Computed values

m-hafnium oxide, point defect N$_{\mathrm{i}}$, spin-polarized, total moment 1 μB at charge state +2 and 0 μB at charge state +1 | r2SCAN meta-GGA (remark: the host also self-traps holes; from an extrapolated curve; such barriers missed their lab check, and real ones can be far lower) | classical capture barrier from the configuration-coordinate curves (hole capture at charge +1): 0.05 eV | Marcus capture barrier (hole capture at charge +1): 0.06 eV